Crystal, Symmetry, Case, Theory, Remark, Principal ¹⁷O hyperfine value (smallest in size) [MHz], Principal ¹⁷O hyperfine value (middle in size) [MHz], Principal ¹⁷O hyperfine value (largest in size) [MHz], Core-polarization part of the isotropic ¹⁷O hyperfine coupling [MHz]
monoclinic HfO2, "P21/c, no. 14", "interstitial copper atom adjacent to an indium substitutional on hafnium (Cu_i–In_Hf), charge +1, spin 1/2, about C1 symmetry, nucleus: O with 1 Cu at 1.93 Å and 3 Hf at 2.15 to 2.21 Å, 1.93 Å from the atom with the most spin", HSE06, -, -24.7, -24.9, -72.1, 12.4
alpha-Al2O3, -, "germanium substitutional on aluminum adjacent to a calcium substitutional on aluminum (Ge_Al–Ca_Al), charge -1, spin 1/2, about C3 symmetry, nucleus: O with 3 Al at 1.82 to 1.94 Å and 1 Ge at 2.05 Å, 2.05 Å from the atom with the most spin, mean of 3 alike", HSE06, this charge is never the stable one, -110, -111, -167, 13.6